Simulation summary

compound & symmetry & case & functional & remark & result \\
\hline
gadolinium-doped Hf$_{0.25}$Zr$_{0.75}$O$_{2}$ in the polar Pca2_1 phase, Gd on 12.5% of cation sites with compensating V_O on 3.12% of O sites & - & stress-free, one quasi-random Zr21Hf7Gd4O62 cell & r2SCAN+rVV10 & the polar phase is strongly distorted; a more distorted form of the stress-free polar phase is lower & calculated density 7.203 g cm⁻³; effective phonon frequency of the polar modes 260 cm⁻¹ \\
dipolar dissociation (DD) channel e⁻ + TiCl$_{3}$Br → Cl⁻ + [TiCl$_{2}$Br]⁺ + e⁻ (gas phase) & - & - & ωB97M-V//ωB97X-D3(BJ) & not checked against measurements & 0 K thermochemical limit for the reaction 9.12 eV \\
NaPt3B & P6/mmm & r2SCAN structure & LAK & - & ρ₀λ product along a (constant mean free path approximation) 13.8 ×10⁻¹⁶ Ω m²; ρ₀λ product along c (constant mean free path approximation) 12.8 ×10⁻¹⁶ Ω m²; ρλ (constant λ, from direction-averaged σ) 13.5 ×10⁻¹⁶ Ω m² \\
bare Cu(111) & - & reaction SiH2I2 → SiH2I* + I* at a full inhibitor layer of aniline (bound by aniline → C6H6N* + ½ H2; 5.4 per nm²), 1.48 nm² cell, gas at 10 Pa & transition-state theory on rev-vdW-DF2//r2SCAN+rVV10 & not checked against measurements; from a constrained structure, not a true saddle; the final products' energy is unknown; with estimated vibrations & log10 of the net rate per site in s⁻¹ at 250 °C, for this reaction in the absence of competing ones -29.4; log10 of the net rate per site in s⁻¹ at 400 °C, for this reaction in the absence of competing ones -22.7; log10 of the net rate per site in s⁻¹ at 550 °C, for this reaction in the absence of competing ones -18.3 \\
O vacancy with added N near the interface of orthorhombic Hf0.5Zr0.5O2(100) on amorphous SiO2 & - & 0.7 Å into the orthorhombic Hf0.5Zr0.5O2 from interface 1 & HISS & one site in one model; includes a wider rearrangement of the stack; not checked against measurements & passivation reaction energy (negative if exothermic) exchanging atoms with N2 molecules (Fermi level at mid-gap of orthorhombic Hf0.5Zr0.5O2) 2.66 eV; passivation reaction energy (negative if exothermic) from NH3, releasing 3/2 H2 (Fermi level at mid-gap of orthorhombic Hf0.5Zr0.5O2) 3.89 eV \\
the gas-phase dissociative electron attachment e⁻ + PhPO3H2 → C6H6O3P (SMILES [O]P(=O)(O)c1ccccc1) + H⁻ & - & parent molecule: phenylphosphonic acid & PBE0-D3(BJ)//ωB97X-D3(BJ) & not checked against measurements & 0 K thermochemical limit for the reaction 4.00 eV \\
O vacancy in amorphous In–Ga–Zn–O with a cation ratio In:Ga:Zn of 3:1:2 & - & mean over samples, Fermi level at the conduction band minimum, against ½O2 & HISS & a learned potential made the glass; not checked against measurements & ΔE$_{f}$(min) + ΔE$_{m}$(long-range) for charge state +2 4.03 eV \\
reaction Si(CH3)3(N(CH3)2)* → Si(CH3)2(N(CH3)2)* + CH3* on W(110) & - & - & RPBE//rev-vdW-DF2 & not checked against measurements & Δ$_{r}$E for separately adsorbed species -1.27 eV \\